First-principles data

DFT-HSE06 predicts that the YNiZn3(010) surface in P2_1/m (4.0 Å film) (remark: doubtful: it includes the strain energy of another functional's geometry) has a surface formation energy of 1.2 J m⁻².